| Crystal | Functional | E − E_rocksalt [meV per atom] |
|---|---|---|
| sodalite-type magnesium monoxide | RPBE | 158.0 |